1. the gas-phase reaction SiCl2(C2H4) → SiCl2 + C2H4: PBE0-D3(BJ) d(Si-C) to the leaving ligand in the reactant 1.812 Å, total bond order to the leaving ligand (Wiberg-Mayer analysis) 1.74, q$_{Bader}$(leaving ligand) in the reactant -1.27 e, bond snapping energy (electronic, unrelaxed fragments) 335 kJ/mol
2. gas-phase reaction Si(vinyl)Cl3 → SiCl3 + vinyl: PBE0-D3(BJ) d(Si-C) to the leaving ligand in the reactant 1.835 Å, total bond order to the leaving ligand (Wiberg-Mayer analysis) 0.86, relaxed force constant of the bond that breaks 323 N/m, q$_{Bader}$(leaving ligand) in the reactant -0.66 e, bond snapping energy (electronic, unrelaxed fragments) 434 kJ/mol
3. gas-phase reaction Si(CH2tBu)(OMe)3 → Si(OMe)3 + CH2tBu: PBE0-D3(BJ) d(Si-C) to the leaving ligand in the reactant 1.860 Å, total bond order to the leaving ligand (Wiberg-Mayer analysis) 0.82, relaxed force constant of the bond that breaks 292 N/m, q$_{Bader}$(leaving ligand) in the reactant -0.69 e, bond snapping energy (electronic, unrelaxed fragments) 432 kJ/mol
4. gas-phase reaction SiF4(C2H4) → SiF4 + C2H4: PBE0-D3(BJ) (remark: a ligand is only loosely held) d(Si-C) to the leaving ligand in the reactant 3.629 Å, total bond order to the leaving ligand (Wiberg-Mayer analysis) 0.00, q$_{Bader}$(leaving ligand) in the reactant 0.02 e, bond snapping energy (electronic, unrelaxed fragments) 11 kJ/mol
5. gas-phase reaction SiH3(nBu) → SiH3 + nBu: PBE0-D3(BJ) d(Si-C) to the leaving ligand in the reactant 1.875 Å, total bond order to the leaving ligand (Wiberg-Mayer analysis) 0.93, relaxed force constant of the bond that breaks 281 N/m, q$_{Bader}$(leaving ligand) in the reactant -0.67 e, bond snapping energy (electronic, unrelaxed fragments) 395 kJ/mol
6. the gas-phase reaction Si(tBu)(OMe)3 → Si(OMe)3 + tBu: PBE0-D3(BJ) d(Si-C) to the leaving ligand in the reactant 1.867 Å, total bond order to the leaving ligand (Wiberg-Mayer analysis) 0.79, relaxed force constant of the bond that breaks 289 N/m, q$_{Bader}$(leaving ligand) in the reactant -0.68 e, bond snapping energy (electronic, unrelaxed fragments) 400 kJ/mol
7. gas-phase reaction Si(vinyl)(OMe)3 → Si(OMe)3 + vinyl: PBE0-D3(BJ) d(Si-C) to the leaving ligand in the reactant 1.846 Å, total bond order to the leaving ligand (Wiberg-Mayer analysis) 0.81, relaxed force constant of the bond that breaks 317 N/m, q$_{Bader}$(leaving ligand) in the reactant -0.71 e, bond snapping energy (electronic, unrelaxed fragments) 458 kJ/mol
8. gas-phase reaction Si(nPr)(OMe)3 → Si(OMe)3 + nPr: PBE0-D3(BJ) d(Si-C) to the leaving ligand in the reactant 1.853 Å, total bond order to the leaving ligand (Wiberg-Mayer analysis) 0.82, relaxed force constant of the bond that breaks 302 N/m, q$_{Bader}$(leaving ligand) in the reactant -0.69 e, bond snapping energy (electronic, unrelaxed fragments) 428 kJ/mol
9. gas-phase reaction SiPhCl3 → SiCl3 + Ph: PBE0-D3(BJ) d(Si-C) to the leaving ligand in the reactant 1.843 Å, total bond order to the leaving ligand (Wiberg-Mayer analysis) 0.85, relaxed force constant of the bond that breaks 320 N/m, q$_{Bader}$(leaving ligand) in the reactant -0.65 e, bond snapping energy (electronic, unrelaxed fragments) 432 kJ/mol
10. gas-phase reaction SiMe3F → SiMe2F + Me: PBE0-D3(BJ) d(Si-C) to the leaving ligand in the reactant 1.860 Å, total bond order to the leaving ligand (Wiberg-Mayer analysis) 0.87, relaxed force constant of the bond that breaks 297 N/m, q$_{Bader}$(leaving ligand) in the reactant -0.70 e, bond snapping energy (electronic, unrelaxed fragments) 435 kJ/mol